Calculated properties

[r²SCAN] amorphous In-Zn oxide (In:Zn = 1:5), Zn atom (bonded to 3 O; to 4 O without the defect; 2.51 Å from the defect) at an O vacancy (charge 0; the missing O was bonded to 1 In and 3 Zn; nearest metals In at 2.1 Å, Zn at 2.2 Å, Zn at 2.5 Å, Zn at 2.7 Å and Zn at 3.1 Å) (remark: such values missed their lab check; a learned potential made the glass; it may ionize in a larger cell): quadrupole coupling C_Q of ⁶⁷Zn = 54.7 MHz, field-gradient asymmetry η = 0.10
[LAK on r2SCAN geometries] amorphous In-Ga-Zn oxide (In:Ga:Zn = 2:1:3), Zn atom (bonded to 4 O; 3.84 Å from the defect) at interstitial H (charge -1; as H on metal; nearest metals Zn at 1.7 Å, Ga at 1.8 Å, In at 2.6 Å, Ga at 3.0 Å and Zn at 3.0 Å) (remark: such values missed their lab check; a learned potential made the glass; usually not the lowest form at this charge): quadrupole coupling C_Q of ⁶⁷Zn = 14.3 MHz
[r²SCAN] amorphous Ga-Zn mixed oxide with a molar Ga-to-Zn ratio of 1:2, Zn atom (bonded to 4 O; 2.69 Å from the defect) at interstitial H (charge +1; as a hydroxyl; nearest metals Ga at 2.5 Å, Zn at 2.6 Å, Zn at 2.7 Å, Ga at 2.8 Å and Zn at 3.0 Å) (remark: such values missed their lab check; a learned potential made the glass; includes a lasting rearrangement of the glass): quadrupole coupling C_Q of ⁶⁷Zn = 18.6 MHz, field-gradient asymmetry η = 0.46
[HSE06 on r2SCAN geometries] amorphous Ga-Zn oxide (Ga:Zn = 1:5), Zn atom (bonded to 4 O; 2.83 Å from the defect) at interstitial H (charge -1; as a hydroxyl; nearest metals Zn at 2.4 Å, Zn at 2.5 Å, Zn at 2.6 Å, Zn at 2.6 Å and Zn at 2.8 Å) (remark: such values missed their lab check; a learned potential made the glass; it may ionize in a larger cell; metals trap two of the electrons, and in HSE06 such forms are almost never as stable as charge +1; includes a lasting rearrangement of the glass): quadrupole coupling C_Q of ⁶⁷Zn = -28.3 MHz